Simulation summary

| Compound | Case | Method | Remark | Result |
|---|---|---|---|---|
| bare W(110) | reaction Hf(MeCp)2Me(OMe) → Hf(MeCp)2(OMe)* + Me* (Hf(MeCp)2Me(OMe) = methoxo(methyl)bis(methylcyclopentadienyl)hafnium) at a full inhibitor layer of acetic acid (bound by AcOH → C2H3O2* + ½ H2; 7.4 per nm²), 1.48 nm² cell, gas at 10 Pa | transition-state theory on rev-vdW-DF2//r2SCAN+rVV10 | not checked against measurements; from a constrained structure, not a true saddle; its electronic state is in doubt; the final products' energy is unknown; with estimated vibrations | log10 of the net rate per site in s⁻¹, ignoring competing reactions (150 °C) -84.3; log10 of the net rate per site in s⁻¹, ignoring competing reactions (250 °C) -69.2; log10 of the net rate per site in s⁻¹, ignoring competing reactions (350 °C) -58.9 |
| bare C54-phase TiSi₂(001) | O atom (in ClMoO2; bonded to Mo, and to Ti of the surface) of reacted MoO2Cl2 (split into ClMoO2 (on Si and Ti) and Cl (on Ti)), adsorption density 0.64 nm⁻² | RPBE ΔSCF on r2SCAN+rVV10 geometries | not checked against measurements; the thin slab distorts; the surface is metastable, as it has a lower form; other products may be lower | core-level O 1s binding-energy shift (relative to O bonded to Mo in gaseous MoO2Cl2, after adding the adsorbate-free surface's work function) -4.53 eV |
| stepped 4H-SiC(000-1) surface with bilayer steps, H-terminated except at the reaction site | reaction N2(g) → N2* (addition to dangling bonds; one N atom bonds to each site) at an atom of a step's edge and a top atom bonded to it (bare Si and bare C), periodic surface cell, 2.62 nm² | r2SCAN+rVV10 | - | zero-point correction to the activation barrier (from the adsorbed state) 0.04 eV; zero-point correction to the transition-state energy (relative to the separated reactants) 0.06 eV; zero-point correction to the adsorption energy before reaction 0.02 eV; zero-point correction to the reaction energy (from the separated reactants to the product) 0.09 eV |
| amorphous SiO₂ surface bearing 4.1 OH groups per nm² | pinacolborane adsorbed, A = 1.45 nm², P = 10 Pa | transition-state theory on rev-vdW-DF2//r2SCAN+rVV10 | not checked against measurements; one patch of a glass that a learned potential made; the slab has a lower form | log10 of the equilibrium fractional coverage by the intact molecule, ignoring reactions (250 °C) -4.6 |